[r2SCAN+rVV10] Al₀.₇₅Sc₀.₂₅N:P (wurtzite, 2.08% of anion sites substituted), zero external stress, random alloy modelled by one Al₃₆Sc₁₂PN₄₇ SQS (remark: this method missed its lab check): εxx^∞ (x ⊥ c) = 4.89, ε∞,∥ = 5.16
[LDA] Lu-substituted wurtzite AlN (16.7% cation-site substitution), (0001) epitaxial film, +3% biaxial strain, alloy modeled by one Al₄₀Lu₈N₄₈ SQS (remark: the same calculation in r2SCAN+rVV10 missed its lab check): εxx^∞ (x ⊥ c) = 5.02, ε∞,∥ = 5.25